DFT results

- Ru(0001), with a full layer of H in fcc hollows, I atom (in a molecule with no bond to the surface; bonded to Hf; one of 4 alike) of intact adsorbed HfI4, coverage 0.99 per nm²: r2SCAN ΔSCF on r2SCAN+rVV10 geometries (remark: not checked against measurements) I 3d5/2 BE shift, initial-state part (adsorbate-free surface WF added, reference: I bonded to Hf in gas-phase HfI4) 0.11 eV